With LDA, we obtain for rhombohedral InSbO3 (R3m) a C13 of 46.58 GPa, a C33 of 103.0 GPa, a C44 of 20.00 GPa, a Poisson's ratio (Voigt–Reuss–Hill average) of 0.357, a polycrystalline longitudinal sound velocity of 4.513 km/s and an aggregate shear-wave velocity V_S of 2.131 km/s.
With PBEsol, we obtain for TiZrAg (I4mm) a C13 of 107.7 GPa, a C33 of 150.3 GPa, a C44 of 72.33 GPa, a free-carrier plasma energy averaged over all directions of 3.684 eV, a free-carrier plasma energy in the ab plane of 3.414 eV and a c-axis unscreened plasma energy of 4.171 eV.
With PBEsol, we obtain for Ba6MgZnS8 (R32) a C13 of 23.61 GPa, a C33 of 77.38 GPa, a C44 of 19.29 GPa, a Poisson's ratio (Voigt–Reuss–Hill average) of 0.272, a polycrystalline longitudinal sound velocity of 4.230 km/s and an aggregate shear-wave velocity V_S of 2.367 km/s.
With PBEsol, we obtain for tetragonal B7NP6 (I-4m2) a C13 of 91.22 GPa, a C33 of 370.6 GPa, a C44 of 117.5 GPa, a Poisson's ratio (Voigt–Reuss–Hill average) of 0.196, an empirically predicted hardness H_V of 21.02 GPa and a polycrystalline longitudinal sound velocity of 10.98 km/s.
Calculations on tetragonal Li2CdBr4 (P-42m) with PBEsol+U+D3(BJ)-ATM yield a C13 of 17.02 GPa, a C33 of 23.64 GPa, a C44 of 10.74 GPa, a Poisson's ratio (Voigt–Reuss–Hill average) of 0.348, a polycrystalline longitudinal sound velocity of 2.586 km/s and an aggregate shear-wave velocity V_S of 1.250 km/s.
With PBEsol, we obtain for tetragonal AgCd2GaSe4 (I-42m) a C13 of 49.17 GPa, a C33 of 67.27 GPa, a C44 of 23.23 GPa, a Poisson's ratio (Voigt–Reuss–Hill average) of 0.363, a polycrystalline longitudinal sound velocity of 3.717 km/s and an aggregate shear-wave velocity V_S of 1.722 km/s.
Calculations on ScPtAu (I4mm) with PBEsol yield a C13 of 122.2 GPa, a C33 of 244.6 GPa, a C44 of 62.73 GPa, a free-carrier plasma energy averaged over all directions of 4.614 eV, a free-carrier plasma energy in the ab plane of 4.405 eV and a c-axis unscreened plasma energy of 5.005 eV.
With PBEsol, we obtain for tetragonal ordered MgGe0.5Sn0.5 (I4/mmm) a C13 of 39.85 GPa, a C33 of 88.72 GPa, a C44 of 13.22 GPa, a free-carrier plasma energy averaged over all directions of 9.409 eV, a free-carrier plasma energy in the ab plane of 10.20 eV and a bulk resistivity × MFP, directional mean of 7.608 10⁻¹⁶ Ω m².